DFT results

A nickel atom occupying a carbon lattice site in β-carborundum (q = +2, Ni displaced from the lattice site on relaxation, similar to a vacancy–interstitial complex) was studied in DFT-HSE06 (remark: from a small supercell, whose images affect the defect strongly), where its length of each of the 3 shortest Ni–C contacts, counting neighbors of Ni and of its unrelaxed position equals 2.12 Å, its spring constant for stretching between nickel and each of the 3 closest carbon atoms adjacent to it or to its initial position equals 4.3 eV/Å², its length of each of the 3 shortest Ni–Si contacts, counting neighbors of Ni and of its unrelaxed position equals 2.12 Å, its spring constant for stretching between nickel and each of the 3 closest silicon atoms adjacent to it or to its initial position equals 10.4 eV/Å², its nickel–silicon separation for the 4th closest Si in the combined coordination environment of Ni and its unrelaxed site equals 3.40 Å and its radial force constant for the 4th shortest Ni–Si contact (counting Si atoms neighbouring Ni or its unrelaxed site) equals -1.6 eV/Å². Nickel on a lattice site in cubic carbon (Fd3̄m, no. 227) (q = -1, 3 unpaired spins) was studied in DFT-HSE06 (remark: its small supercell probably lowers the symmetry; from a small supercell, whose images affect the defect strongly), where its interatomic separation r(Ni-C) for the 4 C atoms closest to Ni equals 1.75 Å and its Ni–C bond-stretching stiffness for each of the 4 C atoms closest to Ni equals 24.5 eV/Å².